DFT results

Task: estimate the r2SCAN+rVV10 result for defect chalcopyrite Ga$_{2}$Se$_{4}$Zn.
Answer: lattice contribution to the thermal conductivity at 300 K, maximized over direction (Boltzmann equation, r2SCAN functional) 10.15 W/(m·K)

Task: estimate the r2SCAN result for HfO$_{4}$Sn (P2/c, No. 13) (temperature: 300).
Answer: lattice contribution to the thermal conductivity at 300 K, maximized over direction (Boltzmann equation, r2SCAN functional) 18.15 W/(m·K), direction-averaged phonon thermal conductivity of the isotopically pure crystal at 300 K from the Boltzmann transport equation with r2SCAN 16.02 W/(m·K), r2SCAN BTE 4ph share of heat-carrying phonon scattering at T = 300 K 2.6 %, thermal-conductivity-weighted median phonon mean free path at 300 K from r2SCAN BTE calculations 74.2 nm, lattice contribution to the thermal conductivity along a at 300 K (Boltzmann transport, r2SCAN functional) 16.77 W/(m·K) and phonon thermal conductivity along b at 300 K from r²SCAN Boltzmann transport calculations 12.81 W/(m·K)

Task: estimate the r2SCAN+rVV10 result for Hg$_{3}$S$_{4}$Zn (P-43m, No. 215).
Answer: lattice contribution to the thermal conductivity at 300 K, maximized over direction (Boltzmann equation, r2SCAN functional) 0.56 W/(m·K)

Q: What does r2SCAN+rVV10 give for Ag$_{2}$GeMgS$_{4}$ (I-4, No. 82)?
A: The lattice contribution to the thermal conductivity at 300 K, maximized over direction (Boltzmann equation, r2SCAN functional) is 0.61 W/(m·K).

Task: estimate the r2SCAN+rVV10 result for tetragonal GeO$_{2}$.
Answer: lattice contribution to the thermal conductivity at 300 K, maximized over direction (Boltzmann equation, r2SCAN functional) 65.06 W/(m·K)

Q: What does r2SCAN give for La$_{4}$O$_{4}$Se$_{3}$ (Amm2, No. 38)?
A: The lattice contribution to the thermal conductivity at 300 K, maximized over direction (Boltzmann equation, r2SCAN functional) is 5.78 W/(m·K).

Q: What does r2SCAN give for defect chalcopyrite CdGa$_{2}$Te$_{4}$ (I-4, No. 82)?
A: The lattice contribution to the thermal conductivity at 300 K, maximized over direction (Boltzmann equation, r2SCAN functional) is 4.03 W/(m·K).

Q: What does r2SCAN give for LaAgOSe (P4/nmm)?
A: The lattice contribution to the thermal conductivity at 300 K, maximized over direction (Boltzmann equation, r2SCAN functional) is 2.32 W/(m·K).

Q: What does r2SCAN give for As$_{4}$K$_{2}$SiZn$_{3}$ (C222, No. 21)?
A: The lattice contribution to the thermal conductivity at 300 K, maximized over direction (Boltzmann equation, r2SCAN functional) is 1.78 W/(m·K).

Task: estimate the r2SCAN result for Bi$_{2}$O$_{2}$Sr$_{5}$ (C2/m, No. 12) (temperature: 300).
Answer: lattice contribution to the thermal conductivity at 300 K, maximized over direction (Boltzmann equation, r2SCAN functional) 1.24 W/(m·K), direction-averaged phonon thermal conductivity of the isotopically pure crystal at 300 K from the Boltzmann transport equation with r2SCAN 1.16 W/(m·K), r2SCAN BTE 4ph share of heat-carrying phonon scattering at T = 300 K 8.4 %, thermal-conductivity-weighted median phonon mean free path at 300 K from r2SCAN BTE calculations 9.0 nm, lattice contribution to the thermal conductivity along a at 300 K (Boltzmann transport, r2SCAN functional) 1.03 W/(m·K) and phonon thermal conductivity along b at 300 K from r²SCAN Boltzmann transport calculations 1.20 W/(m·K)

Q: What does r2SCAN give for Ag$_{2}$BeSe$_{4}$Sn (I-4, No. 82) (temperature: 300)?
A: The lattice contribution to the thermal conductivity at 300 K, maximized over direction (Boltzmann equation, r2SCAN functional) is 0.85 W/(m·K), the direction-averaged phonon thermal conductivity of the isotopically pure crystal at 300 K from the Boltzmann transport equation with r2SCAN is 0.80 W/(m·K), the r2SCAN BTE 4ph share of heat-carrying phonon scattering at T = 300 K is 33.8 %, the thermal-conductivity-weighted median phonon mean free path at 300 K from r2SCAN BTE calculations is 16.6 nm, the lattice contribution to the thermal conductivity along a at 300 K (Boltzmann transport, r2SCAN functional) is 0.85 W/(m·K) and the phonon thermal conductivity along b at 300 K from r²SCAN Boltzmann transport calculations is 0.85 W/(m·K).

Q: What does r2SCAN+rVV10 give for Bi$_{2}$SeTe$_{2}$ (R-3m, No. 166)?
A: The lattice contribution to the thermal conductivity at 300 K, maximized over direction (Boltzmann equation, r2SCAN functional) is 2.45 W/(m·K).

Task: estimate the r2SCAN+rVV10 result for CdGeIn$_{2}$N$_{4}$ (I-42m, No. 121).
Answer: lattice contribution to the thermal conductivity at 300 K, maximized over direction (Boltzmann equation, r2SCAN functional) 38.10 W/(m·K)

Task: estimate the r2SCAN+rVV10 result for Cd$_{3}$Se$_{4}$TeZn$_{2}$ (Imm2, No. 44).
Answer: lattice contribution to the thermal conductivity at 300 K, maximized over direction (Boltzmann equation, r2SCAN functional) 3.50 W/(m·K)

Task: estimate the r2SCAN result for chalcopyrite-type CuN$_{2}$P.
Answer: lattice contribution to the thermal conductivity at 300 K, maximized over direction (Boltzmann equation, r2SCAN functional) 17.11 W/(m·K)

Task: estimate the r2SCAN+rVV10 result for Cd$_{4}$MgO$_{5}$ (I-4, No. 82).
Answer: lattice contribution to the thermal conductivity at 300 K, maximized over direction (Boltzmann equation, r2SCAN functional) 7.06 W/(m·K)